First-principles data

BiSc2Sb5S12 (space group P1, triclinic) was studied in LDA, where its formation energy equals -0.72 eV/atom.